DFT results

According to HISS, N on O's site in monoclinic ZrO2 (P21/c) (on the O site with 3 Zr neighbours at a mean 2.09 Å, net spin 0 μB at charge +3 and 1 μB at charge +2, in a metastable form at charge +2) (remark: one charge is never the lowest (negative U); the spin is unsure) has a configuration coordinate displacement ΔQ for the +3/+2 transition of 5.16 amu^½ Å and a largest atom displacement on changing charge state, +3/+2 of 0.90 Å. At the DFT-HSE06 level, N on B's site in h-BN (P63/mmc) (net spin 0 μB at charge +2 and 1 μB at charge +1) shows a configuration coordinate displacement ΔQ for the +2/+1 transition of 0.46 amu^½ Å and a largest atom displacement on changing charge state, +2/+1 of 0.05 Å. At the DFT-HSE06 level, vanadium (V, which isn't a vacancy) on Si's site in Si2N2O (Cmc21) (net spin 1 μB at charge 0 and 2 μB at charge -1) shows a configuration coordinate displacement ΔQ for the 0/-1 transition of 1.47 amu^½ Å and a largest atom displacement on changing charge state, 0/-1 of 0.18 Å. At the DD-r²SCAN level, a C substitutional on Al in corundum (aluminium oxide) (overall spin moment 0 μB when the defect charge is +1, 1 μB when it is 0) shows a configuration coordinate displacement ΔQ for the +1/0 transition of 1.54 amu^½ Å and a largest atom displacement on changing charge state, +1/0 of 0.20 Å. At the DFT-HSE06 level, La on Hf's site next to interstitial Cu in monoclinic HfO2 (P21/c) (net spin 1 μB at charge +1 and 0 μB at charge 0) shows a configuration coordinate displacement ΔQ for the +1/0 transition of 6.60 amu^½ Å and a largest atom displacement on changing charge state, +1/0 of 0.68 Å. At the DD-r²SCAN level, a Ti substitutional on Si paired with a Mg substitutional on Si in β-trisilicon tetranitride (overall spin moment 0 μB when the defect charge is 0, 1 μB when it is -1, metastable arrangement when it is -1) shows a configuration coordinate displacement ΔQ for the 0/-1 transition of 3.57 amu^½ Å and a largest atom displacement on changing charge state, 0/-1 of 0.64 Å. According to DFT-HSE06, an O vacancy near the SiO₂/Al₀.₂₅Ga₀.₇₅N interface, polar faces of Al₀.₂₅Ga₀.₇₅N (1.4 Å inside a-SiO₂, from interface 1, the metal face (0001) of Al₀.₂₅Ga₀.₇₅N against SiO₂, site with 1 Ga + 2 Si neighbours) (remark: one site in one model; includes a wider rearrangement of the stack; not converged with the cell's size; this method missed its lab check; includes rebonding) has a configuration coordinate displacement ΔQ for the +2/0 transition of 16.0 amu^½ Å. According to DFT-HSE06, substitutional silicon (Si_Hf) near the interface in an amorphous HfO₂-on-In₃GaZn₂O₈ stack, both layers amorphous (distance to interface 1 = 2.5 Å, in a-HfO₂, O coordination number 8) (remark: one site in one model; the glass itself may hold the carrier; involves a charge at which the stack's own anions bond to each other; not converged with the cell's size; this method missed its lab check; includes rebonding) has a configuration coordinate displacement ΔQ for the +4/+2 transition of 17.7 amu^½ Å. According to DFT-HSE06, a Ni interstitial paired with a Ga substitutional in diamond cubic elemental silicon (overall spin moment 1 μB when the defect charge is 0, 0 μB when it is -1) has a configuration coordinate displacement ΔQ for the 0/-1 transition of 2.04 amu^½ Å and a largest atom displacement on changing charge state, 0/-1 of 0.24 Å. At the HISS level, a Mg substitutional on Ti in anatase titania (overall spin moment 1 μB when the defect charge is +1, 0 μB when it is 0) (remark: the same atoms are lower as another defect) shows a configuration coordinate displacement ΔQ for the +1/0 transition of 2.72 amu^½ Å and a largest atom displacement on changing charge state, +1/0 of 0.23 Å. According to DFT-HSE06, a vanadium substitutional on La in hexagonal lanthanum(III) oxide (P3̄m1) (overall spin moment 3 μB when the defect charge is -1, 4 μB when it is -2, metastable arrangement when it is -1) (remark: it has rearranged away from the named sites) has a configuration coordinate displacement ΔQ for the -1/-2 transition of 2.93 amu^½ Å and a largest atom displacement on changing charge state, -1/-2 of 0.26 Å. At the DFT-HSE06 level, a vacant O site near the interface of the HfO₂/SiO₂ stack on the (001) face of Si (located 0.9 Å into the amorphous HfO₂ film from interface 3, the second SiO₂/HfO₂ interface, bonded to 2 Hf atoms and 1 Si atoms) (remark: one site in one model; one charge is only metastable; includes a wider rearrangement of the stack; its rebonding leaves an atom further out short of a bond; not converged with the cell's size; a lower structure may be missing; this method missed its lab check; includes rebonding) shows a configuration coordinate displacement ΔQ for the +2/+1 transition of 21.7 amu^½ Å. At the HISS level, a Na substitutional in cubic diamond (carbon) (overall spin moment 2 μB when the defect charge is -1, 1 μB when it is -2) (remark: the spin is unsure) shows a configuration coordinate displacement ΔQ for the -1/-2 transition of 0.98 amu^½ Å and a largest atom displacement on changing charge state, -1/-2 of 0.17 Å. At the DFT-HSE06 level, an Ir substitutional on Si in zinc-blende Si₀.₅Ge₀.₅ (alloy with ordered site occupancy, spin-only moment 0 μ_B at charge state +1, 1 μ_B at charge state 0) shows a configuration coordinate displacement ΔQ for the +1/0 transition of 2.57 amu^½ Å and a largest atom displacement on changing charge state, +1/0 of 0.11 Å. At the DFT-HSE06 level, substitutional zinc (Zn_Hf) near the interface in an amorphous HfO₂-on-InGaZn₄O₇ stack, both layers amorphous (distance to interface 1 = 5.9 Å, in a-HfO₂, O coordination number 6) (remark: one site in one model; includes a wider rearrangement of the stack; involves a charge at which the stack's own anions bond to each other; not converged with the cell's size; this method missed its lab check; includes rebonding) shows a configuration coordinate displacement ΔQ for the 0/-2 transition of 34.6 amu^½ Å. According to DFT-HSE06, interstitial H near the interface of Hf0.5Zr0.5O2/SiO2 on Si(001) (0.7 Å into the amorphous SiO2 from interface 2, the first interface of SiO2 with Hf0.5Zr0.5O2, bonded to 1 O at charge +1, bonded to 1 Hf + 1 Zr at charge -1) (remark: one site in one model; its depth differs with its charge; this method missed its lab check; includes rebonding) has a configuration coordinate displacement ΔQ for the +1/-1 transition of 12.1 amu^½ Å. At the DFT-HSE06 level, a vacancy on the C sublattice paired with a F substitutional on C in 4H-carborundum (P6₃mc) (C_k–C_k site pair, M(q = 0) = 1 μ_B, M(q = -1) = 0 μ_B) shows a configuration coordinate displacement ΔQ for the 0/-1 transition of 4.87 amu^½ Å and a largest atom displacement on changing charge state, 0/-1 of 0.79 Å. At the DFT-HSE06 level, a near-interface oxygen vacancy in the Al₂O₃/In-terminated InP(001) stack (4.6 Å into the amorphous Al2O3 from interface 1, the upper cation-terminated (001) face of InP against Al2O3, at a site bonded to 3 Al) (remark: one site in one model; one charge is only metastable; a charge may be bound only by the small cell; a lower structure may be missing; this method missed its lab check; includes rebonding) shows a configuration coordinate displacement ΔQ for the +2/0 transition of 15.2 amu^½ Å. According to DFT-HSE06, interstitial H near the interface of non-crystalline SiO₂ on β-Ga₂O₃(010) (2.1 Å into the β-Ga2O3 from interface 2, bonded to 1 O at charge +1, bonded to 1 O at charge -1) (remark: one site in one model; one charge is only metastable; the H stays a proton, with its electrons on the stack's own atoms; this method missed its lab check; includes rebonding) has a configuration coordinate displacement ΔQ for the +1/-1 transition of 10.6 amu^½ Å. At the DFT-r2SCAN level, a C substitutional on Si paired with an Al substitutional on Si in alpha-quartz silicon dioxide (overall spin moment 2 μB when the defect charge is +1, 1 μB when it is 0) shows a configuration coordinate displacement ΔQ for the +1/0 transition of 1.33 amu^½ Å and a largest atom displacement on changing charge state, +1/0 of 0.11 Å. According to DFT-r2SCAN, a vacancy on the Zn sublattice paired with an Ag substitutional on Zn in wurtzite zinc(II) oxide (P6₃mc) (overall spin moment 1 μB when the defect charge is 0, 0 μB when it is -1) (remark: depends on the cell's size) has a configuration coordinate displacement ΔQ for the 0/-1 transition of 0.87 amu^½ Å and a largest atom displacement on changing charge state, 0/-1 of 0.05 Å. According to DFT-r2SCAN, a vacancy on the N sublattice paired with a Fe substitutional on Ga in wurtzite gallium(III) nitride (overall spin moment 5 μB when the defect charge is +1, 4 μB when it is 0) has a configuration coordinate displacement ΔQ for the +1/0 transition of 2.20 amu^½ Å and a largest atom displacement on changing charge state, +1/0 of 0.21 Å. According to DFT-r2SCAN, Ti on B's site in cubic BAs (F-43m) (net spin 0 μB at charge +1 and 1 μB at charge 0, in a metastable form at charge 0) (remark: it has rearranged away from the named sites) has a configuration coordinate displacement ΔQ for the +1/0 transition of 2.55 amu^½ Å and a largest atom displacement on changing charge state, +1/0 of 0.33 Å. At the DFT-HSE06 level, substitutional copper (Cu_Ga) near the interface in an amorphous Al₂O₃-on-InGa₃Zn₂O₈ stack, both layers amorphous (distance to interface 1 = 0.4 Å, in a-InGa₃Zn₂O₈, O coordination number 4) (remark: one site in one model; a metastable level; the glass itself may hold the carrier; includes a wider rearrangement of the stack; includes rebonding) shows a configuration coordinate displacement ΔQ for the +1/0 transition of 16.0 amu^½ Å. According to DFT-HSE06, a Li substitutional on Ga in zinc-blende gallium(III) phosphide (overall spin moment 1 μB when the defect charge is -1, 0 μB when it is -2) has a configuration coordinate displacement ΔQ for the -1/-2 transition of 1.88 amu^½ Å and a largest atom displacement on changing charge state, -1/-2 of 0.15 Å. At the HISS level, a vacancy on the As sublattice paired with a N substitutional on As in zinc-blende gallium(III) arsenide (F4̄3m) (overall spin moment 0 μB when the defect charge is +3, 1 μB when it is +2) (remark: one charge is never the lowest (negative U)) shows a configuration coordinate displacement ΔQ for the +3/+2 transition of 4.53 amu^½ Å and a largest atom displacement on changing charge state, +3/+2 of 0.32 Å. According to DFT-HSE06, O interstitial near the amorphous HfO₂/amorphous InGaZnO₄ interface (6.1 Å into the amorphous InGaZnO4 from interface 1, bonded to 1 In + 1 O + 1 Zn at charge 0, bonded to 3 Ga + 1 In at charge -2) (remark: one site in one model; the glass itself may hold the carrier; this method missed its lab check; includes rebonding) has a configuration coordinate displacement ΔQ for the 0/-2 transition of 17.7 amu^½ Å. At the DD-r²SCAN level, a Ti substitutional on Y in cubic yttrium(III) oxide (6-fold O-coordinated Y site, mean distance 2.28 Å, total magnetic moment 1 μB for q = +2 and 0 μB for q = +1, metastable configuration for q = +1) shows a configuration coordinate displacement ΔQ for the +2/+1 transition of 3.75 amu^½ Å and a largest atom displacement on changing charge state, +2/+1 of 0.49 Å. At the DFT-HSE06 level, a Nb substitutional on Ge in rutile germanium oxide (overall spin moment 0 μB when the defect charge is +1, 1 μB when it is 0) shows a configuration coordinate displacement ΔQ for the +1/0 transition of 1.01 amu^½ Å and a largest atom displacement on changing charge state, +1/0 of 0.06 Å. According to DD-r²SCAN, a vacancy on the Ga sublattice paired with a Hf substitutional on Ga in beta-gallia (4-fold O-coordinated Ga site (mean distance 1.84 Å) and 4-fold O-coordinated Ga site (mean distance 1.84 Å), total magnetic moment 1 μB for q = +1 and 2 μB for q = 0, metastable configuration for q = +1) (remark: it has rearranged away from the named sites; one charge is never the lowest (negative U); may be a broken-symmetry spin state; its two charges lie on unlike sites) has a configuration coordinate displacement ΔQ for the +1/0 transition of 2.95 amu^½ Å and a largest atom displacement on changing charge state, +1/0 of 0.21 Å. According to DFT-HSE06, the C interstitial near the Al₂O₃/4H-SiC(0001) interface (0.5 Å deep in amorphous Al₂O₃, counted from interface 2 (C face (0001̄) of 4H-SiC), coordinated by 1 C and 3 Si at charge +2, by 2 Al, 1 C and 1 Si at charge -4) (remark: one site in one model; includes a wider rearrangement of the stack; its depth differs with its charge; this method missed its lab check; includes rebonding) has a configuration coordinate displacement ΔQ for the +2/0 transition of 14.5 amu^½ Å. At the DFT-HSE06 level, nitrogen vacancy near the Si₂N₂O/Si(001) interface (distance to interface 1 = 0.4 Å, in a-Si₂N₂O, Si coordination number 3) (remark: one site in one model; one charge is only metastable; this method missed its lab check; includes rebonding) shows a configuration coordinate displacement ΔQ for the +1/0 transition of 10.5 amu^½ Å.